{"formula": "AgBiO₂", "sg": "P2₁/m, no. 11", "xc": "LDA", "energy relative to the P4mm phase [meV/atom]": -201.5}
{"formula": "cubic PbTiO3", "sg": "Pm-3m", "case": "started as Pm-3m", "xc": "GGA-PBE", "energy relative to the P4mm phase [meV/atom]": 38.23}
{"formula": "SrTiO3", "sg": "R3m", "xc": "GGA-PBEsol", "energy relative to the P4mm phase [meV/atom]": -0.06}
{"formula": "PdPtGe₂", "sg": "Pmc2₁, no. 26", "xc": "r²SCAN", "remark": "doubtful: it includes the strain energy of another functional's geometry", "energy relative to the P4mm phase [meV/atom]": -87.61}